Q: What does ωB97X-D3(BJ) give for the homogeneous gas reaction in which NbI5 and Al(CH3)3 swap ligands to yield Nb(CH3)I4 and Al(CH3)2I?
A: The length of the first reactant's niobium–iodine bond undergoing reaction is 2.60 Å, the Mayer bond order in reactant 1 of the Nb–I bond involved in the reaction is 1.27, the Hirshfeld partial charge on the Nb atom of the first reactant is 0.46 e, the Al–C bond length (reacting bond, second reactant) is 1.96 Å, the Mayer bond order of the reacting Al-C bond in the second reactant is 1.05 and the Hirshfeld (stockholder) charge of aluminum in the second reactant is 0.59 e.

Task: estimate the ωB97X-D3(BJ) result for gaseous NbI2⁺ (triplet, cation of: niobium diiodide).
Answer: center-to-ligand Nb-I separation 2.509 Å and θ_I-Nb-I 114 °

Task: estimate the ωB97X-D3(BJ) result for gaseous NbI4⁻ (triplet, anion of: niobium tetraiodide).
Answer: center-to-ligand Nb-I separation 2.671 Å, minimum I-Nb-I angle 109 ° and ∠(I–Nb–I)_max 110 °

Task: estimate the ωB97X-D3(BJ) result for the reaction NbI5(g) + Si2H6(g) → Nb(SiH3)I4(g) + SiH3I(g).
Answer: length of the first reactant's niobium–iodine bond undergoing reaction 2.60 Å, Mayer bond order in reactant 1 of the Nb–I bond involved in the reaction 1.27, Hirshfeld partial charge on the Nb atom of the first reactant 0.46 e, Si–Si distance of the second reactant's reacting bond 2.33 Å, Si-Si Mayer bond order (reacting bond, second reactant) 0.95 and Hirshfeld partial charge on Si at the reaction site of the second reactant 0.2 e

Q: What does ωB97X-D3(BJ) give for the homogeneous gas reaction in which NbF5 and SiH2I2 swap ligands to yield NbF4I and SiH2FI?
A: The Nb-I distance (new bond, first product) is 2.59 Å, the Mayer's bond order for the new niobium-iodine bond in the first-listed product is 1.23, the Hirshfeld stockholder charge on the first product's niobium atom is 0.98 e, the distance between the newly bonded Si and F atoms in the second product is 1.60 Å, the Mayer bond order (MBO) of the newly formed Si–F bond in the second product is 1.11 and the Hirshfeld charge at the Si center of the second product is 0.39 e.